Calculated properties

| crystal | case | method | remark | initial-state O 1s binding-energy shift (relative to its element's mean in the defect-free film) [eV] | initial-state O 1s binding-energy shift (relative to the same atom without the defect) [eV] |
|---|---|---|---|---|---|
| a-InGaZnO4 obtained at a quenching rate of 3 K ps⁻¹ | O atom (bonded to 2 In and 2 Zn; 2.98 Å from the defect) at an O vacancy holding two H (charge 0; as two H on metals; the missing O was bonded to 2 In, 1 Ga and 1 Zn; nearest metals Ga at 1.7 Å, Zn at 2.0 Å, In at 2.2 Å, In at 2.6 Å and Zn at 3.3 Å) | r²SCAN | not checked against measurements; a learned potential made the glass; with the core hole its sign may differ | 0.49 | 0.17 |